At the r2SCAN+SOC level, Hf incorporated on the Zr sublattice (Hf<sub>Zr</sub>) (11-fold site) in Zr<sub>2</sub>Sn (space group P6<sub>3</sub>/mmc) (1-in-24 replacement) shows a density of states within about 0.4 eV of the Fermi energy of 0.562 states/eV per atom.

According to revTPSS, a neutral Ti-on-Bi antisite in Ti4GeC2Bi (space group P-6m2) (32-atom cell) has a density of states within about 0.4 eV of the Fermi energy of 0.606 states/eV per atom.

According to HSE06, a neutral vacancy on the Pd sublattice (V<sub>Pd</sub>) (site 5 of 5) in Pd<sub>12</sub>In<sub>3</sub>Sb (space group P4/mmm) (calculated in a cell of 32 atoms) has a density of states within about 0.4 eV of the Fermi energy of 0.380 states/eV per atom.

According to PBEsol, Co incorporated on the Ni sublattice (Co<sub>Ni</sub>) (13-fold site) in Ni<sub>8</sub>N (space group Fm-3m) (1-in-32 replacement) has a density of states within about 0.4 eV of the Fermi energy of 1.486 states/eV per atom, a spin polarization near E<sub>F</sub> of -35.19 %, a net magnetic moment of the simulation cell (spin only) of 10.68 μB and a maximum atom-resolved spin moment of 1.236 μB.

According to HSE06, Fe substituting for V in V3Co (space group Pm-3n) (1 in 24) (remark: doubtful: the average over energy may be far from the value at the Fermi level itself, and can even change the other way) has a density of states within about 0.4 eV of the Fermi energy of 0.579 states/eV per atom.

According to r2SCAN, a neutral Ag vacancy (site 5 of 7) in Au3Ag7In2 (space group P3m1) (48-atom cell) has a density of states within about 0.4 eV of the Fermi energy of 0.310 states/eV per atom.

At the HSE06 level, Bi incorporated on the Ta sublattice (Bi<sub>Ta</sub>) in TaNb<sub>3</sub>Mo (space group P-1) (1-in-6 replacement) shows a density of states within about 0.4 eV of the Fermi energy of 0.797 states/eV per atom.

At the LDA level, Ti<sub>2</sub>W<sub>2</sub>Co<sub>2</sub>NiPt (space group Cmmm) shows a density of states within about 0.4 eV of the Fermi energy of 0.972 states/eV per atom.

According to r2SCAN, Pb incorporated on the Ag sublattice (Pb<sub>Ag</sub>) (site 3 of 4) in Pt<sub>3</sub>Ag<sub>2</sub> (space group P1) (1-in-12 replacement) has a density of states within about 0.4 eV of the Fermi energy of 0.708 states/eV per atom.

At the BEEF-vdW level, Sb incorporated on the As sublattice (Sb<sub>As</sub>) in Sc<sub>3</sub>AsTe<sub>3</sub> (space group P2<sub>1</sub>/m) (1-in-4 replacement) shows a density of states within about 0.4 eV of the Fermi energy of 0.204 states/eV per atom.

At the PBEsol level, Zn substituting for Pt in FeCoPtNi5 (space group P4/mmm) (1 in 4) shows a density of states within about 0.4 eV of the Fermi energy of 1.083 states/eV per atom, a spin polarization near E<sub>F</sub> of -53.44 %, a net magnetic moment of the simulation cell (spin only) of 30.89 μB and a maximum atom-resolved spin moment of 2.868 μB.

According to r2SCAN, La12Y3In (space group P4/mmm) has a density of states within about 0.4 eV of the Fermi energy of 1.391 states/eV per atom.

According to r2SCAN, Sn incorporated on the Al sublattice (Sn<sub>Al</sub>) (next to 11 Al and 1 Ni) in NiAl<sub>8</sub> (space group I4/mmm) (1-in-24 replacement) has a density of states within about 0.4 eV of the Fermi energy of 0.379 states/eV per atom.

At the r2SCAN+SOC level, Sc incorporated on the Nb sublattice (Sc<sub>Nb</sub>) in Y<sub>2</sub>NbIr<sub>3</sub> (space group P6<sub>3</sub>/mmc) (1-in-6 replacement) shows a density of states within about 0.4 eV of the Fermi energy of 0.611 states/eV per atom.

At the r2SCAN+rVV10 level, Ca<sub>2</sub>LaAg<sub>2</sub>Al<sub>7</sub> (space group R-3m) shows a density of states within about 0.4 eV of the Fermi energy of 0.383 states/eV per atom.

According to r2SCAN, a neutral Au-on-Sn antisite in Zr6AuSn2 (space group P31m) (27-atom cell) has a density of states within about 0.4 eV of the Fermi energy of 1.021 states/eV per atom.

According to PBEsol, Na incorporated on the Zr sublattice (Na<sub>Zr</sub>) in Zr<sub>2</sub>V<sub>3</sub>Cr (space group R-3m) (1-in-8 replacement) has a density of states within about 0.4 eV of the Fermi energy of 1.420 states/eV per atom.

According to HSE06, TiTaMo<sub>2</sub> (space group P4/mmm) has a density of states within about 0.4 eV of the Fermi energy of 1.041 states/eV per atom.

According to HSE06, Sc<sub>4</sub>Rh<sub>2</sub>CoZn (space group R-3m) has a density of states within about 0.4 eV of the Fermi energy of 0.403 states/eV per atom.

At the r2SCAN+SOC level, Sc<sub>2</sub>TiRh<sub>5</sub>B<sub>2</sub> (space group P4/mbm) shows a density of states within about 0.4 eV of the Fermi energy of 0.270 states/eV per atom.

At the PBEsol level, As incorporated on the Ge sublattice (As<sub>Ge</sub>) (site 2 of 2) in BaCaRh<sub>2</sub>Ge<sub>2</sub> (space group P4mm) (1-in-8 replacement) (remark: doubtful: the average over energy may be far from the value at the Fermi level itself, and can even change the other way) shows a density of states within about 0.4 eV of the Fermi energy of 0.532 states/eV per atom.

According to v2-sregTM, Ga incorporated on the In sublattice (Ga<sub>In</sub>) (site 2 of 2) in AuAg<sub>15</sub>In<sub>4</sub> (space group P4/mmm) (1-in-8 replacement) has a density of states within about 0.4 eV of the Fermi energy of 0.307 states/eV per atom.

According to r2SCAN, NbS2 (space group R-3m) has a density of states within about 0.4 eV of the Fermi energy of 0.512 states/eV per atom.

According to LDA, Pd<sub>9</sub>AuSn<sub>2</sub> (space group P4/mmm) has a density of states within about 0.4 eV of the Fermi energy of 0.821 states/eV per atom.